Computed values

1. tetragonal Al2CoCuRh2Ti2 (P-4m2): r2SCAN (remark: metallic, and in good metals electrons carry most of the heat) bulk over shear modulus 2.23, longitudinal sound speed 6.33 km/s, transverse sound speed 3.35 km/s, mean sound speed 3.75 km/s, Debye temperature 468 K, minimum lattice thermal conductivity 1.3 W/(m K)